Li2YPuO6 (space group No. 148); DFT-r2SCAN; hull distance 53 meV atom⁻¹; E_coh per atom 5.49 eV per atom; ρ_calc 5.93 g/cc; formation energy with SOC -2.806 eV per atom
YPt8Sb2 (space group No. 12); DFT-r2SCAN; DOS(E_F) 0.49 per eV per atom
Y2FePt3Si4 (space group No. 115); DFT-r2SCAN; minimum Fe–Si interatomic distance 2.42 Å; minimum Pt–Si interatomic distance 2.42 Å; minimum Y–Si interatomic distance 3.13 Å
LaEuI4 (space group No. 15); r2SCAN+rVV10; CBM effective mass 1.10 mₑ
Ba2MgGa7 (space group No. 115); DFT-r2SCAN; Ba 5p electron count per atom (filled states) 5.9; centre of gravity of the occupied Ba 5p states with respect to the Fermi energy -13.61 eV; Ga 4s electron count per atom (filled states) 1.2; centre of gravity of the occupied Ga 4s states with respect to the Fermi energy -6.32 eV; Ga 4p electron count per atom (filled states) 2.4; centre of gravity of the occupied Ga 4p states with respect to the Fermi energy -2.88 eV
CaYGa4 (space group No. 191); DFT-r2SCAN; real part ε_1 of the complex permittivity for 633 nm light 1.2; ε_2 at 633 nm 18
Ta4FeC2 (space group Cmcm); DFT-r2SCAN; N(E_F) with SOC 0.41 per eV per atom; cohesive energy including spin-orbit coupling 7.63 eV per atom
LaNi3In6 (space group No. 59); DFT-r2SCAN; C44 35.2 GPa; C55 48.0 GPa; C66 60.0 GPa
Ca2InNbO6 (space group No. 14); DFT-r2SCAN; energy separation ΔE to the next valence band 0.00 eV
Cu4Au5Ge (space group No. 123); DFT-r2SCAN; reflectance at 450 nm 58 %; reflectance at 550 nm 67 %; reflectance at 633 nm 73 %; reflectance at 650 nm 74 %
InTa2Se4 (space group Imm2); r2SCAN+rVV10; lightness in the CIE L*a*b* color space 64; CIELAB a* (+ red, − green) 2; b* value -8; C*_ab 9
Hf2In3 (space group Fdd2); DFT-r2SCAN; formation enthalpy -0.20 eV per atom